formula; case; functional; remark; result
amorphous indium gallium oxide with an atomic In:Ga ratio of 2:1; O atom (neighbours Ga at 1.84 Å (which has 4 O), In at 2.10 Å (5 O), In at 2.11 Å (5 O)), no defects, quench #8, broadening = 1 eV, energy calibrated to expt. ZnO peak; r²SCAN with half a core hole; "such values missed their lab check; a learned potential made the glass"; "O K-edge absorption onset at a cross section of 0.25 Mb 532.10 eV; absorption-weighted mean photon energy ⟨E⟩ at the O K edge from 528 to 548 eV 538.66 eV; O K-edge XAS peak position (only peak) 536.8 eV"
low-density amorphous InGaZnO4 (5.53 g/cm³); O atom (neighbours Zn at 1.96 Å (which has 4 O), In at 2.05 Å (6 O), In at 2.07 Å (6 O)), no defects, quench #8, broadening = 1 eV, energy calibrated to expt. ZnO peak; LAK with a full core hole on r²SCAN geometries; "such values missed their lab check; a learned potential made the glass"; "O K-edge absorption onset at a cross section of 0.25 Mb 531.24 eV; absorption-weighted mean photon energy ⟨E⟩ at the O K edge from 528 to 548 eV 538.21 eV; E_peak (O K-edge XAS, peak 1 of 3) 533.5 eV; E_peak (O K-edge XAS, 2nd of 3 peaks) 538.1 eV; energy of the 3rd of 3 peaks in the O K-edge XAS spectrum 540.4 eV"